First-principles data

According to MACE-MPA-0 (machine-learned potential), MoZr₂Ti₂C₅ (space group R3m) ((0001) biaxial strain, ε = +3%) has a strain-induced change in total energy of 29.61 meV/atom and an average in-plane normal stress (+ tensile, − compressive) of 13.62 GPa.
According to DFT (PBEsol), NbTiO₄ (space group Pmn2₁) ((100) biaxial strain, ε = +2.4%) has a strain-induced change in total energy of 14.13 meV/atom and an average in-plane normal stress (+ tensile, − compressive) of 8.589 GPa.
At the CHGNet 0.3.0 (machine-learned potential) level, CuCoFe₂ (space group P2/m) ((001) biaxial strain, ε = +1.2%) shows a strain-induced change in total energy of 2.478 meV/atom and an average in-plane normal stress (+ tensile, − compressive) of 2.682 GPa.
At the rigid-ion Morse (force field) level, ordered Mg₀.₅Zn₀.₅O (space group P3m1) (under uniaxial strain of +2% in the [0001] direction) shows a strain-induced change in total energy of 1.179 meV/atom and a uniaxial stress (tension positive) of 1.705 GPa.
According to MACE-MPA-0 (machine-learned potential), GeSiN₂O (space group Cm) (under uniaxial strain of +1% in the [010] direction) has a strain-induced change in total energy of 0.883 meV/atom and a uniaxial stress (tension positive) of 2.174 GPa.
According to DFT (r2SCAN), GaAl2AsSb2 (space group P3m1) (-2.25% biaxial strain in the (0001) plane) has a strain-induced change in total energy of 12.71 meV/atom and an average in-plane normal stress (+ tensile, − compressive) of -3.348 GPa.
At the MACE-MPA-0 (machine-learned potential) level, In₄P₃N (space group P4̄3m) ((001) biaxial strain, ε = +1.6%) shows a strain-induced change in total energy of 3.377 meV/atom and an average in-plane normal stress (+ tensile, − compressive) of 1.420 GPa.
According to DFT (PBEsol), AlGaSc₃N₅ (space group I4mm) ((001) in-plane biaxial strain of +1.5%, no out-of-plane cell relaxation) has a strain-induced change in total energy of 6.774 meV/atom and an average in-plane normal stress (+ tensile, − compressive) of 6.944 GPa.